Simulation summary

crystal	symmetry	system	theory	remark	result
TiTaV2Ge2	P4mm	-	SevenNet-0 (machine-learned potential)	-	lowest q = 0 optical phonon frequency ν_opt (minus sign if imaginary) 89.21 1/cm
AgBrCl	P21/m	+1% uniaxial strain along [010]	GFN1-xTB (tight binding)	doubtful: it relaxed to a cell whose proportions differ from the given one's by over 8%	electronic density of states near the Fermi level (within about 0.2 eV) 0.783 states/eV per atom; strain energy per atom 0.506 meV/atom; longitudinal stress in uniaxial tension (+) or compression (−) 0.463 GPa
Be₄SeO₇	F4̄3m	-	r2SCAN	-	volume 8.5 Å^3/atom
V₂PtC	R3m	-	PET-OMat-S (machine-learned potential)	without LO-TO splitting	highest optical phonon frequency at Γ 718 1/cm